Simulation summary

Task: estimate the TASK result for the Ge_Ga defect near the Al₂O₃-on-GaN(0001) interface (at a depth of 3.5 Å in GaN, measured from interface 1 between its Ga face (0001) and Al₂O₃) (remark: one site in one model; shallow levels aren't counted).
Answer: equilibrium defect charge state across the full band gap of GaN 1 e